First-principles data

We ran DD-PBE0 on HSE06 geometries on a Si atom occupying a Hf lattice site neighboring an O vacancy in HZO (space group Pc) (polar orthorhombic phase, Hf and Zr in alternate (001) planes, charge -1, spin 1/2, on the O site with 2 Hf and 1 Zr at a mean 2.11 Å, about C1 symmetry, nucleus: O with 2 Zr at 2.05 to 2.13 Å and 1 Hf at 2.09 Å, 3.04 Å from the atom with the most spin) and found that its ¹⁷O A_iso is -9.24 MHz, its ¹⁷O anisotropic hfi parameter (A∥ − a)/2 is -1.17 MHz, its ¹⁷O quadrupole coupling constant is 1.54 MHz and its Voronoi spin population of the atom is 0.019 electrons. When a Hf atom occupying a Zr lattice site neighboring an Y atom occupying a Zr lattice site in m-zirconium dioxide (charge +1, spin 1, about C1 symmetry, nucleus: O with 2 Zr at 2.18 to 2.20 Å and 1 Y at 2.37 Å, with the most spin) is calculated with DD-PBE0 on HSE06 geometries, the ¹⁷O A_iso is -19.8 MHz, the ¹⁷O anisotropic hfi parameter (A∥ − a)/2 is -59.3 MHz, the ¹⁷O quadrupole coupling constant is -14.2 MHz and the Voronoi spin population of the atom is 0.799 electrons. When an In atom occupying a Hf lattice site neighboring an Y atom occupying a Hf lattice site in monoclinic hafnia (charge -1, spin 1/2, about C1 symmetry, nucleus: O with 2 Hf at 2.14 to 2.18 Å, 1 In at 2.19 Å and 1 Y at 2.32 Å, 2.47 Å from the atom with the most spin) is calculated with PBEsol on HSE06 geometries (remark: this charge is never the stable one), the ¹⁷O A_iso is -9.84 MHz, the ¹⁷O anisotropic hfi parameter (A∥ − a)/2 is -17.0 MHz and the Voronoi spin population of the atom is 0.109 electrons. When an O vacancy in rutile (titania) (charge 0, spin 1, about C1 symmetry, nucleus: O with 3 Ti at 1.87 to 2.00 Å, 9.32 Å from the atom with the most spin) is calculated with r2SCAN on HSE06 geometries (remark: in a test radical the isotropic part was over 25% off the all-electron value), the ¹⁷O A_iso is 2.44 MHz and the ¹⁷O anisotropic hfi parameter (A∥ − a)/2 is -1.27 MHz. We ran PBEsol on HSE06 geometries on a F atom occupying an O lattice site neighboring a La atom occupying an Al lattice site in corundum (aluminum oxide) (charge 0, spin 1/2, about C1 symmetry, nucleus: O with 4 Al at 1.87 to 2.01 Å, 1.9 Å from the atom with the most spin) (remark: this charge is never the stable one) and found that its ¹⁷O A_iso is -63.7 MHz, its ¹⁷O anisotropic hfi parameter (A∥ − a)/2 is -4.46 MHz, its ¹⁷O quadrupole coupling constant is 1.65 MHz and its Voronoi spin population of the atom is 0.049 electrons. We ran HSE on N on O's site next to a vacancy of In in bixbyite In2O3 (space group Ia-3) (charge 0, spin 1, on the In site with 6 O at a mean 2.19 Å, about C1 symmetry, nucleus: O with 4 In at 2.17 to 2.22 Å, 2.91 Å from the atom with the most spin) and found that its ¹⁷O A_iso is -7.14 MHz, its ¹⁷O anisotropic hfi parameter (A∥ − a)/2 is -1.57 MHz, its Voronoi spin population of the atom is 0.028 electrons, its spin-up minus spin-down s occupation in the atom's PAW sphere is 0.002 electrons and its net p-electron spin within the atom's projector augmented-wave sphere is 0.022 electrons. We ran HSE on a Ge atom occupying an Y lattice site neighboring an O self-interstitial in cubic yttria (charge 0, spin 1/2, on the Y site with 6 O at a mean 2.28 Å, about C1 symmetry, nucleus: O with 1 Ge at 1.81 Å and 3 Y at 2.33 to 2.44 Å, 4.92 Å from the atom with the most spin) (remark: this charge is never the stable one) and found that its ¹⁷O A_iso is -4.05 MHz, its ¹⁷O anisotropic hfi parameter (A∥ − a)/2 is -2.61 MHz, its ¹⁷O quadrupole coupling constant is -4.82 MHz, its ηQ is 0.04, its Voronoi spin population of the atom is 0.014 electrons and its spin-up minus spin-down s occupation in the atom's PAW sphere is 0.001 electrons. We ran PBEsol on HSE06 geometries on a Ge atom occupying a Si lattice site neighboring a Sn atom occupying a Si lattice site in alpha-quartz silicon dioxide (space group P3_221) (charge -1, spin 1/2, about C1 symmetry, nucleus: O with 1 Si at 1.59 Å and 1 Sn at 1.97 Å, 1.97 Å from the atom with the most spin) (remark: a lower, rearranged state exists) and found that its ¹⁷O A_iso is -41.4 MHz, its ¹⁷O anisotropic hfi parameter (A∥ − a)/2 is -6.03 MHz, its ¹⁷O quadrupole coupling constant is -4.48 MHz and its Voronoi spin population of the atom is 0.040 electrons.